Calculated properties

| formula | symmetry | case | theory | result |
|---|---|---|---|---|
| NbWS₂Se₂ | - | two-dimensional (2D) nanosheet | DFT-r2SCAN | density of states within about 0.4 eV of the Fermi level 0.443 states/eV per atom |
| Co | Fm-3m, No. 225 | substitutional manganese, site fraction 1/27 | DFT-PBEsol | density of states within about 0.4 eV of the Fermi level 1.169 states/eV per atom; spin polarisation near the Fermi level -52.36 %; net spin moment of the cell 45.48 μB; largest spin moment on one atom 2.699 μB |